Calculated properties

At the PBEsol level, the (111) surface plane of ceria (cerium(IV) oxide) [#225] (t_film = 15.6 Å) shows an electron affinity χ of 4.38 eV. When CeO2 (Fm-3m) is measured, the electron affinity is 4 eV (from conduction band minimum versus vacuum).
According to rev-vdW-DF2, a sheet of InGa2TeSe2 [Cm] (1 layer) (remark: doubtful) has an electron affinity χ of 4.28 eV.
According to PBEsol, the (11-20) surface of NaF3 [R-3m] (5.6 Å film) has an electron affinity χ of 5.85 eV.
At the r2SCAN+rVV10 level, an isolated sheet of BeTlSbCl6 [#143] (2 monolayers) (remark: doubtful) shows an electron affinity χ of 1.67 eV.
According to r²SCAN, the (11-20) surface of RhAl3S6 [R-3] (9.0 Å film) has an electron affinity χ of 5.83 eV.
According to rVV10, a thin (100)-oriented layer of Pb2SnS3 (slab thickness ca. 8 Å, Miller indices {110} in the underlying cubic lattice, Hg substitution at the outermost Pb positions) has an electron affinity χ of 4.87 eV.
According to r2SCAN+D3(BJ)-ATM, the (11-20) surface of LiLuTe2 [P-3m1] (8.4 Å film) has an electron affinity χ of 3.49 eV.
According to r2SCAN+D3(BJ)+SOC, an isolated sheet of HfZrSnS6 [#146] (2 monolayers) has an electron affinity χ of 5.86 eV.
According to PBEsol, the (010) surface plane of CsAu2P [#63] (t_film = 21.6 Å) has an electron affinity χ of 2.48 eV.
At the SOGGA level, a sheet of Hf2ZrTiSe8 [P2] (2 layers) shows an electron affinity χ of 5.24 eV.
At the r2SCAN+D3(BJ) level, a neutral vacant S site (Va_S) in a sheet of GaSF (supercell of 48 atoms) (remark: doubtful) shows an electron affinity χ of 4.31 eV.
According to PBEsol, a thin (101)-oriented layer of calcium chloride (approximately 14 Å thick, with F on the outermost Cl sites) has an electron affinity χ of 1.13 eV.
At the PBEsol level, the (110) surface plane of monoclinic zirconium oxide [#14] (t_film = 10.9 Å) shows an electron affinity χ of 2.19 eV. When ZrO2 (phase not stated) is measured, the electron affinity is 2.5 eV.
According to r²SCAN, the (010) surface of BaScCuSe3 [P21/m] (4.0 Å film) has an electron affinity χ of 2.82 eV.
At the PBEsol level, the (100) surface plane of MgHgS2 [#33] (t_film = 3.5 Å) shows an electron affinity χ of 3.73 eV.
According to HSE06, the (311) surface of diamond cubic Si [Fd-3m] (9.8 Å film, hydrogen-capped) has an electron affinity χ of 3.46 eV.
At the HSE06 level, the (11-20) surface plane of In4GaAsSb4 [#160] (t_film = 6.7 Å) shows an electron affinity χ of 4.29 eV.
At the LDA level, an isolated sheet of indium monoselenide shows an electron affinity χ of 4.80 eV.
At the HSE06 level, the (110) surface plane of cesium silver iron chloride [#225] (t_film = 7.1 Å) (remark: not the ground state) shows an electron affinity χ of 4.74 eV.
At the PBE0@PBE level, the (010) surface plane of Al3PAs2 [#44] (t_film = 17.9 Å) shows an electron affinity χ of 3.89 eV.
At the r²SCAN level, the (100) surface plane of lead(IV) oxide [#62] (t_film = 4.1 Å) shows an electron affinity χ of 6.84 eV.
At the PBEsol level, the (100) surface plane of PbCdSnTe3 [#44] (t_film = 4.4 Å) shows an electron affinity χ of 3.72 eV.
At the HSE06 level, a thin (010)-oriented layer of ScAsTe (ca. 8 Å thick, in the ordered crystal's own setting, outermost As sites occupied by P) shows an electron affinity χ of 4.17 eV.
According to HSE06, the (110) surface of Hg2InSe [C2/m] (3.9 Å film) has an electron affinity χ of 3.66 eV.
At the r²SCAN level, the (100) surface of YSc2N3 [Cmcm] (5.7 Å film) shows an electron affinity χ of 2.05 eV.
According to optPBE-vdW, the (001) surface plane of SrH4N2 [#141] (t_film = 10.9 Å) has an electron affinity χ of 2.15 eV.
According to r²SCAN, the (001) surface plane of UPb2TeO8 [#14] (t_film = 7.9 Å) has an electron affinity χ of 4.12 eV.
According to rMS-RPBEl, the (11-20) surface plane of KBiSSe [#160] (t_film = 6.2 Å) has an electron affinity χ of 3.01 eV.
At the r2SCAN+SOC level, the (11-20) surface plane of LiBaInCl6 [#149] (t_film = 9.9 Å) shows an electron affinity χ of 3.83 eV.
According to r²SCAN, the (100) surface plane of BeZn4Se3Te2 [#44] (t_film = 4.0 Å) has an electron affinity χ of 3.04 eV.
According to r²SCAN, an isolated sheet of Sn3TeSe8 [#166] (1-layer-thick film) has an electron affinity χ of 5.17 eV.
According to PBEsol, the (100) surface plane of anti-K2NiF4-type K4OBr2 (t_film = 5.1 Å) has an electron affinity χ of 1.43 eV.